{"compound": "clean InN(11-20)", "system": "reaction H2O(g) → OH* + H* (dissociative adsorption; OH goes to the In atom and H to the N atom) at two bonded surface atoms (bare In and bare N), 1.40 nm² cell", "method": "transition-state theory on HSE06-D3(BJ)//r2SCAN+rVV10", "remark": "r2SCAN+rVV10 missed its lab check on barriers; a higher saddle may lie on the way", "log10 of the number of barrier crossings per second per free site from the gas at 1 Torr, 700 °C": 4.9, "log10 of the rate constant in s⁻¹ from the adsorbed state at 400 °C": 7.1, "log10 of the rate constant in s⁻¹ from the adsorbed state at 550 °C": 8.3, "log10 of the rate constant in s⁻¹ from the adsorbed state at 700 °C": 9.1}
{"compound": "bixbyite O₃Y₂", "system": "complex of a native oxygen interstitial and a native oxygen interstitial, charge -1, spin 1/2, about C1 symmetry, nucleus: Y with 7 O at 2.23 to 2.37 Å, 2.26 Å from the atom with the most spin", "method": "HSE", "remark": "this charge is never the stable one; the isotropic part lacks core polarization", "⁸⁹Y hyperfine A-tensor eigenvalue of smallest magnitude [MHz]": 7.76, "intermediate-magnitude principal value of the ⁸⁹Y hyperfine tensor [MHz]": 8.93, "⁸⁹Y HFC principal value (largest in magnitude) [MHz]": 9.49}
{"compound": "In-doped wurtzite GaN with In on 8.33% of cation sites", "system": "(0001) film, εxx = εyy = -3%, single SQS cell (Ga₄₄In₄N₄₈), lowest unconstrained switching pathway found, 48 f.u. switched", "method": "DFT-LDA", "remark": "not checked against measurements", "energy barrier for polarization reversal [meV per formula unit]": 135.5}
{"compound": "Mo(110)-(2×1)-O (θ = 1/2, 3-fold hollow sites)", "system": "O atom (in C4H10O3P; bonded to H and P; donating an H bond to O) of reacted BuPO3H2 (split into C4H10O3P (on Mo) and H (on O)), coverage 0.55 × 10¹⁴ cm⁻²", "method": "r2SCAN+rVV10", "remark": "other products may be lower", "length of the O–H bond [Å]": 0.98, "length of the O–P bond [Å]": 1.57, "H···O distance as donor D in D–H···O [Å]": 1.90, "height above the topmost non-hydrogen atom of the adsorbate-free surface [Å]": 2.5}
{"compound": "bilayer of SnSSe (Se-Sn-S from the bottom) on HfSe₂ in AbC CaB stacking", "system": "anion positions in capital letters, lowest plane first, strained to remove the lattice mismatch", "method": "r2SCAN+rVV10", "remark": "not checked against measurements", "interlayer sliding energy measured from the AbC AbC registry [meV per unit cell]": 77.01, "interlayer spacing d (between the facing atomic planes) [Å]": 3.780, "potential step ΔV (upper minus lower vacuum) [mV]": -226.9}
{"compound": "(101) surface of α-cristobalite SiO₂ with 4.9 Q³ silanols/nm²", "system": "band of the Si-H stretch of SiH bonded to two N and O (one mode per cell) at the reacting site after the step O-SiMe3* + SiH(NMe2)3 → O-SiH(NMe2)2* + SiMe3(NMe2) (earlier: SiMe3(NMe2) binds at O-H and loses NMe2 as HNMe2), supercell cross-section 1.6 nm²", "method": "rev-vdW-DF2", "remark": "the product may have lower forms", "mean bond distance of the stretching bonds [Å]": 1.486}
{"compound": "thermal ALD of Ni on Ni(111) using Ni(acac)2 and HCOOH", "system": "doses: 10 Pa for 2 s then 100 Pa for 10 s, with 5 s purges, acac: acetylacetonate", "method": "a mean-field microkinetic model on optB88-vdW//rev-vdW-DF2 (worse than guessing on published processes)", "remark": "this model missed its lab check; the model has no sink for the precursor's carbon, so any that stays limits growth; self-limited growth", "net growth per cycle (GPC) of Ni at 300 °C [atoms/nm²]": 1.8, "net growth per cycle (GPC) of Ni at 400 °C [atoms/nm²]": 2.7}
{"compound": "substitutional Al on Mo sites at the (112)[11̄0] symmetric tilt grain boundary of C11b-MoSi₂", "system": "areal solute density 1/0.82 nm⁻²", "method": "r²SCAN", "remark": "not checked against measurements", "ΔE_seg for the lowest-energy segregation site, bulk MoSi₂ substitutional reference (negative = attractive) [eV]": -1.16}